AlN, technetium replacing aluminum (Tc_{Al}), charge +1, spin 1/2, about Cs symmetry, nucleus: Al with 4 N at 1.86 to 1.92 Å, 3.14 Å from the atom with the most spin, mean of 2 alike; r2SCAN on HSE06 geometries; quadrupole coupling eQVzz/h of ²⁷Al 5.12 MHz; net spin on the atom (in its Voronoi cell) 0.005 electrons
alpha-Al2O3 [R-3c], F on O's site next to Zn on Al's site, charge -1, spin 1/2, about C1 symmetry, nucleus: Al with 6 O at 1.85 to 1.98 Å, 4.71 Å from the atom with the most spin; PBEsol on HSE06 geometries (remark: this charge is never the stable one); quadrupole coupling eQVzz/h of ²⁷Al 1.92 MHz; net spin on the atom (in its Voronoi cell) 0.010 electrons